First-principles data

With HSE06 ΔSCF on r2SCAN+rVV10 geometries, we obtain for a surface Hf atom (bonded to 5 O, and to F of the adsorbate; 1.2 Å below the adsorbate-free surface's top heavy atom) beside reacted ClF3 (split into ClF (on O) and 2 × F (on Hf)) on clean monoclinic HfO₂(-111) surface (surface coverage 0.76 nm⁻²) (remark: its lab check passed, but had no case like this; other products may be lower; less sure for a transition metal in a compound) a Hf 4f7/2 binding energy shift relative to the substrate peak of 0.39 eV. Calculations on a Hf atom (in C6H17HfN2; bonded to H and 2 N, and to 2 O of the surface) of the adsorbed product of the step O-Hf(NEtMe)3* + H2 → O-HfH(NEtMe)2* + HNEtMe (earlier: Hf(NEtMe)4 binds at O-H and loses NEtMe as HNEtMe) on α-cristobalite SiO₂(101) with 4.9 Q³ silanols/nm² (surface coverage 0.61 nm⁻²) with r2SCAN ΔSCF on r2SCAN+rVV10 geometries (remark: not checked against measurements; the product may have lower forms; less sure for a transition metal in a compound) yield a shift in Hf 4f7/2 binding energy from that of Hf with 4 N nearest neighbours in Hf(NEtMe)4 vapour of 0.81 eV, an initial-state part of the Hf 4f7/2 shift (relative to Hf bonded to 4 N in gaseous Hf(NEtMe)4) of 1.17 eV and a final-state (screening) part of the Hf 4f7/2 shift (relative to Hf bonded to 4 N in gaseous Hf(NEtMe)4) of -0.36 eV. Calculations on a Hf atom (in H6HfN3; bonded to 3 N, and to 3 N of the surface) of the adsorbed product of the step N-HfCl(NH2)2* + NH3 → N-Hf(NH2)3* + HCl (earlier: HfCl4 binds at N-H and loses Cl as HCl, then NH3 replaces the grafted group's Cl with NH2, releasing HCl (twice)) on (0001) surface of β-Si₃N₄ with NH₂ and NH coverages of 6.0 and 6.0 nm⁻² (surface coverage 0.67 nm⁻²) with HSE06 ΔSCF on r2SCAN+rVV10 geometries (remark: not checked against measurements; the product may have lower forms; less sure for a transition metal in a compound) yield an EB(Hf 4f7/2) − EB(Hf 4f7/2 of Hf bonded to 4 Cl in gas-phase HfCl₄) of -5.14 eV.